Task: estimate the DFT (PBEsol) result for the Co-Rh-Ni compound Co6RhNi (space group Pmm2).
Answer: density of states within about 0.2 eV of the Fermi level 0.999 states/eV per atom, spin polarisation near the Fermi level -44.49 % and largest spin moment on one atom 1.692 μB

Task: estimate the r²SCAN+rVV10 result for Mo2O2ICl7 (space group P1).
Answer: lattice constant a 6.288 Å, lattice constant b 6.496 Å, lattice constant c 7.936 Å, density 3.432 g/cm³, mean distance to the nearest neighbour 2.130 Å and shortest distance from O to its first shell of neighbours 1.701 Å

Task: estimate the PET-OMat-S+D3(BJ) (machine-learned potential) result for BiAgSe2 (bismuth silver selenide) (space group P-421m).
Answer: bulk modulus 43 GPa

Task: estimate the PET-OMAD-S (machine-learned potential) result for Mg3La4Ge (magnesium lanthanum germanide) (space group P4/mmm) ((110) in-plane biaxial strain of +0.5%).
Answer: energy relative to the unstrained cell 0.332 meV/atom and mean in-plane stress, positive in tension 0.352 GPa